Simulation summary

tetragonal Al2GaP3 (No. 119), uniaxial strain ε = -1.2% along [001]
functional: r²SCAN
strain energy Es: 0.913 meV atom⁻¹
axial stress under uniaxial loading (tensile positive): -1.154 GPa

rock-salt SnTe (No. 225), ε = -2.25% along [001], all other strain components zero
functional: GGA-PBEsol
strain energy Es: 7.476 meV atom⁻¹
axial stress under uniaxial loading (tensile positive): -3.584 GPa

monoclinic In2Ge2O7, +1.5% (001) biaxial strain, out-of-plane dimension fixed
functional: GGA-PBEsol
strain energy Es: 5.563 meV atom⁻¹
average in-plane normal stress (+ tensile, − compressive): 4.428 GPa

tetragonal Pb2CsF5 (No. 139), uniaxial strain ε = -0.8% along [100]
functional: r2SCAN+rVV10+SOC
strain energy Es: 0.281 meV atom⁻¹
axial stress under uniaxial loading (tensile positive): -0.604 GPa

hexagonal ZnS (No. 186), ε = +1% along [1-100], all other strain components zero
functional: Stillinger-Weber (force field)
strain energy Es: 0.622 meV atom⁻¹
axial stress under uniaxial loading (tensile positive): 1.007 GPa

rhombohedral AlGaAsSb (No. 160), shear strain of +1.5% between the [11-20] and [0001] directions
functional: GGA-PBEsol
strain energy Es: 0.530 meV atom⁻¹
shear stress τ: 0.441 GPa

Ba2NF (R-3m), +0.8% biaxial strain in the (0001) plane
functional: PET-MAD-S 1.6 (machine-learned potential)
strain energy Es: 0.859 meV atom⁻¹
average in-plane normal stress (+ tensile, − compressive): 0.743 GPa

cubic perovskite SrSiO3, uniaxial strain ε = +3% along [110]
functional: GGA-PBEsol
strain energy Es: 10.05 meV atom⁻¹
axial stress under uniaxial loading (tensile positive): 10.85 GPa

monoclinic BiSeBr (No. 11), shear strain of +3.38% between the [010] and [100] directions
functional: r2SCAN+D3(BJ)
strain energy Es: 0.795 meV atom⁻¹
shear stress τ: 0.232 GPa

wolframite-type TaScO4, -0.75% (010) biaxial strain
functional: GGA-PBEsol
strain energy Es: 1.307 meV atom⁻¹
average in-plane normal stress (+ tensile, − compressive): -2.419 GPa

rhombohedral InCdPS (No. 160), uniaxial strain ε = +1.2% along [0001]
functional: GGA-PBEsol
strain energy Es: 0.803 meV atom⁻¹
axial stress under uniaxial loading (tensile positive): 1.080 GPa

tetragonal TiPbO3, shear strain of +2.4% between the [100] and [001] directions
functional: PET-OMat-S (machine-learned potential)
remark: doubtful: it relaxed to a cell whose proportions differ from the given one's by over 8%
strain energy Es: 0.873 meV atom⁻¹
shear stress τ: 0.829 GPa